{"formula": "NbP", "sg": "I4₁md", "case": "+0.75% isotropic strain within the (100) plane", "xc": "DFT-PBEsol", "volume [Å³/atom]": 15.7}
{"formula": "AlAg", "sg": "R3̄m", "xc": "EAM (force field)", "remark": "doubtful: it relaxed to a cell whose proportions differ from the given one's by over 8%; without LO-TO splitting", "highest zone-center phonon [cm-1]": 265}